Si(100)-(2×1), with one H on each dimer atom, etch step (*Ge)2(*SiH)SiH + H(g) → (*Ge)2SiH2 + *SiH• (H• breaking the Si-Si dimer bond; Ge in place of two of the site's Si neighbours), 1.18 nm² cell / r²SCAN+rVV10 / length of the newly formed Si-H bond in the product: 1.49 Å